Computed values

Compound	Symmetry	Case	Theory	Remark	Result	measured
K2CuP	No. 63	-	r2SCAN+rVV10	-	theoretical density 2.83 g cm⁻³; E_hull (compound itself excluded from the hull) -30 meV per atom; energy of cohesion 2.82 eV per atom	-
TiCuSn	No. 186	O interstitial defect (O_i)	DFT-r2SCAN	-	O binding energy (one added atom) 1.91 eV; relaxation volume Ω_rel of an interstitial oxygen atom 12.6 Å³	-
Tb3Th3Al12H	P3m1	no spin	DFT-r2SCAN	4f levels left out	calculated E_gap 0.00 eV	-
tetrasodium silicate	No. 2	-	DFT-HSE06	-	calculated smallest direct gap 5.13 eV	-
TiTaS4	No. 12	-	r2SCAN+rVV10	-	enthalpy of formation -1.37 eV per atom	-
Zr6Au2O	No. 139	-	DFT-PBE	-	γ (most stable face and termination) 1.30 J/m2	-
HfO2: monoclinic HfO2 with 3 H added, in charge state +1, structure 8c69bd	-	-	PBEsol	-	net change in energy since the start -0.69 eV	-
WS2, doped with 10^20.6 cm⁻³ Nb, grown at 1100 °C with anion share 0.8	-	-	HSE06 with PBEsol spin-orbit shift	-	acceptor level above the valence band maximum 0.177 eV	-
CrB-type NbB	Cmcm	(111) surface	DFT-PBE	-	surface formation energy 3.02 J/m2	-
CsCd	No. 166	-	optB86b-vdW	-	interlayer slip barrier per unit area 0.24 meV/Å²; interlayer slip barrier (harder-to-shear interface if there are two) 0.24 meV/Å²	-
AcAlO3	No. 221	compare: mixture	PBEsol against the same mixture	-	PBEsol decomposition energy ΔE_decomp (compound minus competing-phase mixture) -130 meV per atom	-
pyrochlore indium digermanate	-	-	DFT-HSE06	-	calculated smallest direct gap 3.12 eV	In2Ge2O7 (C2/m): band gap 4.43 eV
GaP doped with magnesium to 2×10¹⁶ cm⁻³ and strained by +0.6%	-	-	effective-mass theory with HSE06 parameters	-	√⟨r²⟩ 2.55 nm	-
CdZn3Se4	No. 215	-	a fit to the RPA's screening (on r2SCAN's bands)	-	inverse screening length μ 1.20 Å⁻¹	-
ThNi	No. 63	(111) surface plane	r2SCAN+rVV10	-	work function Φ 3.17 eV	-
Ho4Ru4Ir4Si8H	No. 42	treated as non-magnetic	DFT-r2SCAN	-	mean atomic volume 15.6 Å³/atom	-